Within derived from r2SCAN, and from the RPA on the lowest face (on RPBE's orbitals, with r2SCAN's relaxation), YZrNi<sub>8</sub>B<sub>2</sub> in P6/mmm, no. 191 is found to have a shear modulus × atomic spacing / surface energy (RPA) of 8.7.
Within DFT (r2SCAN), the (121) surface of LaDyO3 in Pnma is found to have a surface energy of 1.14 J m⁻².
CuIn3P2S2 in P-4m2 was studied in hybrid DFT (HSE06), where its calculated direct gap E<sub>g</sub>^dir equals 1.06 eV.
Within hybrid DFT (HSE06), ErBi3O6 in R-3 (remark: 4f levels left out) is found to have a calculated direct gap E<sub>g</sub>^dir of 3.61 eV.